A neutral Ge atom on C's site in bare diamond(001) (2×1) surface (periodic surface cell, 1.01 nm²) was studied in rev-vdW-DF2//r2SCAN+rVV10 (remark: r2SCAN+rVV10 missed its lab check; its electronic state is in doubt), where its segregation energy from the ninth atomic layer to the second atomic layer (negative if favourable) equals -3.23 eV, its segregation energy from the ninth atomic layer to the third atomic layer (between the dimer rows) (negative if favourable) equals -2.50 eV, its segregation energy from the ninth atomic layer to the fourth atomic layer (between the dimer rows) (negative if favourable) equals -1.83 eV, its segregation energy from the ninth atomic layer to the fourth atomic layer (under a dimer row) (negative if favourable) equals 1.62 eV and its segregation energy from the ninth atomic layer to the sixth atomic layer (negative if favourable) equals -0.08 eV.

Within rev-vdW-DF2//r2SCAN+rVV10, a neutral In atom on Si's site in clean Si(001)-2×1 with a top layer of P (slab area 2.36 nm² per cell) (remark: r2SCAN+rVV10 missed its lab check) is found to have a segregation energy from the ninth atomic layer to the second atomic layer (negative if favourable) of -1.13 eV, a segregation energy from the ninth atomic layer to the third atomic layer (between the dimer rows) (negative if favourable) of -0.77 eV, a segregation energy from the ninth atomic layer to the fourth atomic layer (between the dimer rows) (negative if favourable) of -0.51 eV, a segregation energy from the ninth atomic layer to the fourth atomic layer (under a dimer row) (negative if favourable) of 0.26 eV and a segregation energy from the ninth atomic layer to the sixth atomic layer (negative if favourable) of -0.06 eV.

Within HSE06-D3(BJ)//r2SCAN+rVV10, a neutral Bi atom on Si's site in (001)-oriented silicon strained −3.0% in plane, with its 2×1 surface capped by hydrogen (slab area 2.22 nm² per cell) (remark: r2SCAN+rVV10 missed its lab check; a state is metallic, and so sensitive to the k-mesh; its electronic state is in doubt) is found to have a segregation energy from the ninth atomic layer to the second atomic layer (negative if favourable) of -0.11 eV, a segregation energy from the ninth atomic layer to the third atomic layer (between the dimer rows) (negative if favourable) of -0.02 eV, a segregation energy from the ninth atomic layer to the third atomic layer (under a dimer row) (negative if favourable) of 0.12 eV, a segregation energy from the ninth atomic layer to the fourth atomic layer (between the dimer rows) (negative if favourable) of -0.11 eV, a segregation energy from the ninth atomic layer to the fourth atomic layer (under a dimer row) (negative if favourable) of 0.20 eV and a segregation energy from the ninth atomic layer to the sixth atomic layer (negative if favourable) of 0.01 eV.